HSE06 ΔSCF on r2SCAN+rVV10 geometries gives a C atom (bonded to 2 H, C and S) of intact adsorbed EtSH on clean hexagonal 4H-SiC(11-20) (coverage 0.93 × 10¹⁴ cm⁻²) (remark: its lab check passed, but had no case like this; at best metastable, as a reacted form is lower; less sure, as electrons probably drifted into a level that the hole pulls down) a core-level C 1s binding energy (from the vacuum level of the adsorbate-free surface, calibrated to one measured line) of 291.30 eV and a core-level C 1s binding-energy shift (relative to the substrate's own line) of 3.41 eV.
PBEsol on HSE06 geometries predicts that substitutional silicon on the aluminum site paired with substitutional yttrium on the aluminum site in AlN (q = 0, S = 1/2, approximately C1 symmetry) has a net spin on all the Al atoms of 0.27 electrons, a net spin on all the N atoms of 0.38 electrons, a net spin on all the Si atoms of 0.20 electrons and a net spin on all the Y atoms of 0.15 electrons.
ωB97M-V/SMD//B3LYP-D4 predicts that the fifth intermediate in the aqueous cleavage of the Si-N bond of Si(NH2)3-NHSi(OH)3 (a cluster model of silicon nitride) by HF with H3O⁺ (3 further explicit waters, etchant at 1 mol/L, its parts already together, associative path; at this point: adduct) has a Si-N Wiberg bond order (bond to the leaving group) of 0.50.
DFT (r2SCAN) predicts that an interstitial gold atom in anatase TiO2 in I41/amd, no. 141 (lowest-energy structure on the migration pathway) (remark: not checked against measurements) has a relaxation volume (charge +3, Fermi level at the valence band top) of 15.1 Å³ and a relaxation volume (charge +3, Fermi level at the conduction band bottom) of 13.5 Å³.
r2SCAN+rVV10//rev-vdW-DF2 gives Cl atom on the mixed Ni/Si-terminated NiSi(111) surface bearing 2.6 PF3/nm² (1.16 nm² of surface per periodic cell) (remark: the same calculation in rev-vdW-DF2 missed its lab check on clean surfaces) an adsorption energy (negative if bound) of -4.08 eV and a change in adsorption energy from the clean surface (positive if weaker) of -0.11 eV.
HISS gives substitutional oxygen on the nitrogen site paired with a gallium vacancy in GaN (total magnetic moment 2 μB for q = 0 and 1 μB for q = -1) (remark: the spin is unsure; such values missed their lab check) a vertical emission energy if radiative (electron capture at charge 0) of 1.44 eV, a vertical photoionization energy (electron release from charge -1) of 2.89 eV, a vertical emission energy if radiative (hole capture at charge -1) of 1.17 eV and a vertical photoionization energy (hole release from charge 0) of 2.62 eV.
DD-PBE0 on HSE06 geometries predicts that substitutional phosphorus on the silicon site paired with substitutional phosphorus on the silicon site in HfSiO4 in I41/amd, no. 141 (charge +1, spin 1/2, about C1 symmetry, nucleus: O with 1 P at 1.60 Å and 2 Hf at 2.23 to 2.29 Å, 1.6 Å from the atom with the most spin) (remark: this charge is never the stable one) has an isotropic ¹⁷O hyperfine coupling a of -20.6 MHz, an axial ¹⁷O hyperfine coupling b (A∥ = a + 2b) of -4.61 MHz, a quadrupole coupling eQVzz/h of ¹⁷O of -5.94 MHz and a net spin on the atom (in its Voronoi cell) of 0.028 electrons.
DFT-PBEsol predicts that Sb migration by the vacancy mechanism in C in Fd-3m (path: the lowest for long-range travel, on C's site, paired with a vacancy of C, charge -1) (remark: depends on the cell's size; the same calculation in r2SCAN missed its lab check) has a migration volume (positive if pressure raises the barrier) of 5.8 Å³, a slope of the migration barrier with tensile biaxial strain in the (001) plane (minimum over orientations) of -479 meV/%, a slope of the migration barrier with tensile biaxial strain in the (001) plane (maximum over orientations) of 107 meV/%, a slope of the migration barrier with tensile strain under uniaxial stress along [110] (minimum over orientations) of -237 meV/% and a slope of the migration barrier with tensile strain under uniaxial stress along [110] (maximum over orientations) of 332 meV/%.
r2SCAN on HSE06 geometries gives substitutional palladium on the zinc site in ZnO (charge +2, spin 1, about C3v symmetry, nucleus: O with 4 Zn at 1.94 to 1.98 Å, 4.97 Å from the atom with the most spin, mean of 6 alike) (remark: in a test radical the isotropic part was over 25% off the all-electron value) an isotropic ¹⁷O hyperfine coupling a of -1.91 MHz and an axial ¹⁷O hyperfine coupling b (A∥ = a + 2b) of -1.50 MHz.
DD-r2SCAN gives substitutional silver on the tin site in rutile SnO2 in P42/mnm, no. 136 (total magnetic moment 1 μB for q = 0 and 2 μB for q = -1) a transition level above valence band (0/-1) of 1.74 eV and a transition level below conduction band (0/-1) of 2.25 eV.
r2SCAN+rVV10 + harmonic transition-state theory on rescaled r2SCAN geometries and vibrations predicts that sulfur interstitial migration in ZrN in Fm-3m, no. 225 (S_N at rest (N ejected), p(H2S) = p(H2) = 1 bar, infinite dilution, compound formation suppressed) (remark: not checked against measurements; the lowest interstitial has a host atom off its site, which may take a high barrier to reach; in the undisturbed crystal it would dissolve less, bind to vacancies much more strongly and perhaps move faster; the small cell strains the interstitial, raising its energy; the small cell strains the saddle, raising its energy; a lower path may have been missed) has a log10 of the permeability in atoms/(m s) (100 °C) of -96.2, a log10 of the permeability in atoms/(m s) (400 °C) of -44.6 and a log10 of the permeability in atoms/(m s) (800 °C) of -20.5.
rev-vdW-DF2 predicts that RuF5 on Al-terminated RuAl(100) with 11.2 F atoms per nm² preadsorbed (1.07 nm² of surface per periodic cell) (remark: the surface itself rearranges; the layer rearranges into a higher form than its reference, and a lower one may exist) has a shortest bond from adsorbate Ru to surface Al of 2.65 Å, a shortest bond from adsorbate Ru to surface Ru of 3.01 Å, a shortest bond from adsorbate F to surface Al of 1.77 Å and a longest Ru-F bond length within the adsorbate of 2.08 Å.
HSE06 on r2SCAN geometries predicts that an O atom (neighbours Ga at 1.91 Å (which has 5 O), Ga at 2.02 Å (4 O), In at 2.32 Å (6 O), In at 2.35 Å (6 O); 1.75 Å from the defect) at an O vacancy (charge +2; the missing O was bonded to 3 Ga; nearest metals Ga at 1.6 Å, Ga at 2.3 Å, Ga at 3.0 Å, Ga at 3.2 Å and Ga at 3.3 Å) in amorphous indium gallium zinc oxide with an atomic ratio of In:Ga:Zn = 1:4:1 (remark: such values missed their lab check; a learned potential made the glass; includes a lasting rearrangement of the glass) has a quadrupole coupling C_Q of ¹⁷O of -2.66 MHz and a field-gradient asymmetry η of 0.73.
r2SCAN on HSE06 geometries gives a nitrogen-on-boron antisite paired with an interstitial hydrogen atom in hexagonal BN (at the measured lattice, charge 0, spin 1/2, about Cs symmetry, nucleus: N with 1 N at 1.40 Å and 2 B at 1.44 to 1.48 Å, 1.4 Å from the atom with the most spin, mean of 2 alike) a quadrupole coupling eQVzz/h of ¹⁴N of 3.76 MHz and a net spin on the atom (in its Voronoi cell) of 0.061 electrons.
PBE0-D3(BJ)/SMD//B3LYP-D4 with 12 explicit outer waters predicts that the dissociation of aqueous [Co(C6H5O7)(H2O)3] into H⁺ and [Co(C6H4O7)(H2O)3]⁻ (ligand, in any protonation state: citrate) (remark: the same calculation in ωB97M-V/SMD missed its lab check; the method's mean absolute error on like measurements is 2.2 log units) has a pKa at 25 °C of 5.3.
hybrid DFT (HSE06) gives interstitial Mo in zinc-blende CdTe in F-43m (remark: a lower state may be missing; a charge may not be stable; a further charge may be stable; this method missed its lab check) a highest stable charge of 3 e.